DFT results

Formula & Symmetry & Theory & Remark & Result \\
\hline
MgHg$_{2}$O$_{3}$ & Pmm2 & SevenNet-l3i5 (machine-learned potential) & - & incompressibility 88 GPa \\
Hf$_{2}$P$_{2}$Se & P$\bar{3}$m1 & GW (G₀W₀@PBE) & - & calculated smallest direct gap 0.896 eV \\
LaIrZn & P$\bar{6}$m2 & OFR2 & - & density of electronic states g(E) within roughly 0.2 eV on either side of the Fermi level 0.481 states/eV per atom \\
InGa2SbN4 & R3m & GGA-PBEsol & doubtful: two programs disagree under PBEsol & E$_{form}$ 0.05 eV per atom \\